| Compound | Symmetry | System | Functional | Remark | Result |
|---|---|---|---|---|---|
| elementary step *Zn(C$_2$H$_5$) + *H → *Zn + *C$_2$H$_6$ over Cu(111) | - | - | harmonic transition-state theory on rev-vdW-DF2 | this method missed its lab check on barriers | common logarithm of the rate constant of the forward reaction in s⁻¹ per site, at 200 °C and unit coverages -2.0; common logarithm of the rate constant of the forward reaction in s⁻¹ per site, at 300 °C and unit coverages 0.6; common logarithm of the rate constant of the forward reaction in s⁻¹ per site, at 400 °C and unit coverages 2.5; log10 of the backward rate constant in site⁻¹ s⁻¹ at 300 °C and unit coverages -2.8 |
| hydroxylated m-HfO$_2$(-111) (2.3 terminal OH nm⁻², 2.3 bridging OH nm⁻²) | - | reaction O-SiMe2(NMe2)* + H2O → O-SiMe2(OH)* + HNMe2 (co-reactant's ligand exchange; following O-H* + SiMe2(NMe2)2 → O-SiMe2(NMe2)* + HNMe2; the grafted Si is bonded to one O of the surface), periodic surface cell, 1.31 nm² | RPBE//r2SCAN+rVV10 | not checked against measurements | energy of adsorption before reaction, with negative values for bound states -0.61 eV; reaction energy ΔE, separated reactants → separated products -0.78 eV; E$_{rxn}$ at the most stable site found (separated products vs. separated reactants) -1.22 eV; E(adsorbed products) − E(separated reactants), before desorption -1.13 eV; energy required to desorb the gaseous product 0.35 eV |
| Si–Si oxidation in Si(SiH$_3$)(OH)$_2$–SiH$_3$ (Si cluster model) by CH3COOOH(aq) | - | 3 additional explicit water molecules, 1 M etchant, stepwise oxidation | DLPNO-CCSD(T)/CBS//B3LYP-D4 plus ωB97M-V/SMD solvation | this method missed its lab check | overall free-energy barrier ΔG‡ (25 °C, largest climb from the reactants or any earlier minimum) 80.5 kJ mol⁻¹; lg(k/s⁻¹) per bond from Eyring theory at 25 °C and c(etchant) = 1 mol/L -1.3 |
| NiPdTe | Pnma | r2SCAN structure, axes b < c < a | PBEsol + Boltzmann transport with a constant relaxation time | the same calculation in r2SCAN missed its lab check on Hall coefficients for a constant mean free path | initial slope dρ_H/dB of the ordinary Hall resistivity for B ∥ a at 295 K (negative if electron-like) -0.520 ×10⁻¹⁰ m³/C; ordinary R$_H$ at 295 K (H ∥ b, low-field limit, negative if electron-like) -2.33 ×10⁻¹⁰ m³/C; ordinary Hall coefficient R$_0$ in the low-field limit (T = 295 K, H ∥ c, negative for electrons) 4.26 ×10⁻¹⁰ m³/C; orientation-averaged normal Hall coefficient at 295 K (low field, negative for n-type conduction) 0.473 ×10⁻¹⁰ m³/C |
| N_O in amorphous In-Ga oxide (In:Ga = 3:1) | - | - | HISS | a learned potential made the glass; not checked against measurements, and a related check on crystals missed; a single hole may be bound too weakly | transition energy E(+1/0), standard deviation over sites 0.39 eV; transition energy E(0/-1), standard deviation over sites 0.47 eV; site-to-site standard deviation of the charge transition level ε(+1/0) relative to the VBM 0.41 eV; site-to-site standard deviation of the charge transition level ε(0/-1) relative to the VBM 0.48 eV |
| SiF$_3$I* -> SiF$_2$I* + F* on IrSi(011) with Si termination, in the b < a < c setting | - | - | optB88-vdW//rev-vdW-DF2 | the same calculation in rev-vdW-DF2 missed its lab check; the path may rise further; only an estimate, as no saddle converged; further bonds break past the saddle | forward activation barrier from the adsorbed reactant 0.57 eV; transition-state energy relative to the gas-phase reactant 0.06 eV |
| CH$_2$NHC adsorbed on δ-Ni$_2$Si(100) (b < a < c setting) with Ni termination | - | - | RPBE//rev-vdW-DF2 | the same calculation in rev-vdW-DF2 missed its lab check | E$_{form}$ (ref. CH$_4$(g), NH$_3$(g), H$_2$(g)) 4.44 eV |
| glassy Si$_4$O$_5$N$_2$ | - | reaction Si-N + NH3 → Si-NH2 + H-N of one molecule with one Si-N bond, at one 1.81 Å bond picked for a low transition state, with the attacked Si bonded to 2 O and 2 N, and the leaving N to 3 Si at angles of 86° and 150° to the bond, at the transition state | r2SCAN+rVV10 | a learned potential made the glass | ν$_{imag}$ (rest of the glass frozen) 192 1/cm; distance between the attacked Si and the leaving N 2.90 Å; distance from the molecule-derived N to the attacked Si site 1.84 Å; internuclear distance r from the transferred H to the N of the attacking molecule 1.08 Å; leaving N–transferred H separation 1.59 Å |